Computed values

We ran r²SCAN on the recoil ejection of Br from the surface of Si(100)-(2×1), with one Br on each dimer atom (kick along the outward normal to the Br atom, which has 1 Br-Si bond to the surface and is outermost, 1.18 nm² cell at 0 K) (remark: on a coarse k-mesh that may miss the band edges) and found that its calculated band gap of the slab (before the kick) is 1.52 eV.